Calculated properties

At the G0W0@r2SCAN, before the exciton level, MgBO<sub>2</sub>F (Pca2<sub>1</sub>, orthorhombic) shows a one-shot GW bandgap before subtracting the exciton binding energy of 9.82 eV.
At the r2SCAN level, GaFeMg (P4/nmm, tetragonal) shows a largest atomic magnetic moment of 2.64 Bohr magnetons, a μ<sub>0M</sub> of 0.00 T, a magnitude of the spin polarisation P at the Fermi energy of 0.00 % and a FM stabilisation energy against the most favourable competing order of -20 meV per magnetic atom.
At the r2SCAN+rVV10 level, Al<sub>2</sub>BiSe<sub>5</sub> (C2/m, monoclinic) shows a calculated band gap of 0.0 eV.
According to r2SCAN, WZnSiN<sub>4</sub> (I2<sub>1</sub>2<sub>1</sub>2<sub>1</sub>, orthorhombic) has a calculated E<sub>g</sub> (direct) of 2.04 eV.
According to r2SCAN, Co<sub>3</sub>TaB<sub>2</sub> (R-3m, rhombohedral) has a ΔH<sub>f</sub> of -0.4 eV/atom.
At the r2SCAN+rVV10 level, HfMg<sub>2</sub>As (P-3m1, trigonal) shows a crystallographic density D<sub>x</sub> of 5.46 g/cm3, an energy above the convex hull of competing phases of 308 meV per atom, a cohesion energy of 3.64 eV/atom and an electronic density of states at the Fermi level N(E<sub>F</sub>) of 0.42 per eV per atom.
According to r2SCAN+U, Cr<sub>2</sub>Ca<sub>2</sub>SrO<sub>7</sub> (Cmcm, orthorhombic) has a V/N of 12 Å^3/atom.
At the r2SCAN level, the MnYCaC<sub>2</sub>(111) surface (Pnma, orthorhombic) shows a workfunction of 2.6 eV.
According to r2SCAN, the ordered Zr<sub>0.5</sub>Ti<sub>0.5</sub>O<sub>2</sub>(121) surface (Pca2<sub>1</sub>, orthorhombic) has a surface formation energy of 1.3 J m⁻².
At the r2SCAN level, PdTi4N3 (P63/mmc) shows a V/N of 11 Å^3/atom.
According to r2SCAN, Mg2WFe (P4/nmm) (remark: the magnetic order is undecided) has a magnitude of the spin polarisation P at the Fermi energy of 20 % and a FM stabilisation energy against the most favourable competing order of 0.0 meV per magnetic atom.
According to r2SCAN, Ruddlesden–Popper Fe<sub>2</sub>Sr<sub>3</sub>O<sub>5</sub>F<sub>2</sub> has a shear modulus G of 48 GPa and a Young's modulus of 127 GPa.
At the r2SCAN level, the (100) surface of Mn4Cu2Au2N (I4/mmm) shows a surface formation energy of 1.3 J m⁻².
According to r2SCAN+rVV10, Cu<sub>13</sub>Sb<sub>10</sub> (P-3, trigonal) (spin-paired calculation) has a V/N of 20 Å^3/atom.
At the r2SCAN level, diiron triselenide (Fe<sub>2</sub>Se<sub>3</sub>) (Imm2, orthorhombic) shows a largest atomic magnetic moment of 3.39 Bohr magnetons, a μ<sub>0M</sub> of 0.00 T and a FM stabilisation energy against the most favourable competing order of -508 meV per magnetic atom.
According to r2SCAN, strontium mononitride (SrN) (C2/m, monoclinic) has a V/N of 21 Å^3/atom.
At the HSE06 level, NbZrF<sub>6</sub> (Fm-3m, cubic) shows a calculated E<sub>g</sub> (direct) of 2.11 eV.
According to r2SCAN+U, V<sub>3</sub>ZrO<sub>9</sub> (Cc, monoclinic) has a bulk modulus of 35 GPa.
According to r2SCAN, Mn2Ir (P-1) has a largest atomic magnetic moment of 3.65 Bohr magnetons, a μ<sub>0M</sub> of 0.00 T, a magnitude of the spin polarisation P at the Fermi energy of 0.00 % and a FM stabilisation energy against the most favourable competing order of -282.8 meV per magnetic atom.
At the r2SCAN+rVV10 level, Co2TeO6 (P-31m) shows a V/N of 11 Å^3/atom.
At the r2SCAN+D4 level, the CdLi<sub>2</sub>Ge(331) surface (F-43m, cubic) shows a surface formation energy of 0.8 J m⁻².
According to r2SCAN, MoTi<sub>5</sub>C<sub>2</sub>N<sub>4</sub> (R3m, rhombohedral) has a crystallographic density D<sub>x</sub> of 5.90 g/cm3, an energy above the convex hull of competing phases of 27 meV per atom, a cohesion energy of 6.77 eV/atom and an electronic density of states at the Fermi level N(E<sub>F</sub>) of 0.30 per eV per atom.
According to r2SCAN, Ni3EuN3 (Pmm2) has a V/N of 16 Å^3/atom.
According to r2SCAN, technetium mononitride (TcN) (Im-3, cubic) has a bulk modulus of 242 GPa.
According to r2SCAN, the half-Heusler MnLiAs(111) surface (remark: may be polar) has a surface formation energy of 0.7 J m⁻².
At the r2SCAN+rVV10 level, the NaH<sub>3</sub>SSe(241) surface (C2/m, monoclinic) (remark: perhaps lowered by a distortion) shows a surface formation energy of 0.1 J m⁻².
At the AFQMC on cohesion (with the RPA's size correction) level, ordered Mg<sub>0.5</sub>Cd<sub>0.5</sub>Te<sub>0.5</sub>Se<sub>0.5</sub> (R3m, rhombohedral) shows an E<sub>coh</sub> (AFQMC) of 2.87 eV/atom and a fraction of the cohesive energy due to electron correlation of 36 %.
According to r2SCAN+rVV10, YCr2As3 (R-3c) has a V/N of 20 Å^3/atom.
At the r2SCAN level, Hf2Nb2Fe7Rh (R3m) shows a ΔH<sub>f</sub> of -0.2 eV/atom.
According to r2SCAN, TaZrSc<sub>2</sub>N<sub>5</sub> (P-1, triclinic) has a ΔH<sub>f</sub> of -1.8 eV/atom.
At the r2SCAN with independent particles and G0W0's gap level, thorium nitride iodide (ThNI) (P4/nmm, tetragonal) (gap: G0W0, wavelength: 589, thickness: 500) shows a spread in the absorption edge across light polarizations of 0.16 eV, an abs. coeff. (589 nm) of 0.00 per μm, a theoretical maximum solar cell efficiency for a film 500 nm thick of 0.0 %, a high-frequency dielectric constant ε<sub>∞</sub> in the independent-particle approximation of 5.34 and an Abbe coefficient of 26.8.
According to r2SCAN+DMFT at 600 K with a fixed double counting, paramagnetic, Cr<sub>2</sub>ThSi<sub>2</sub>C (P4/mmm, tetragonal) (double counting: fixed, bands: r2scan, kelvin: 600) has an energy gap from paramagnetic DMFT of 0.0 eV, a mass enhancement m*/m from DFT+DMFT of 1.41, a γ<sub>DMFT</sub> per f.u. of 12.2 mJ/(mol K²), a maximum single-axis long-lived local moment of the paramagnetic phase from DMFT of 0.40 Bohr magnetons and a largest instantaneous local magnetic moment along one axis from DMFT of 1.90 Bohr magnetons.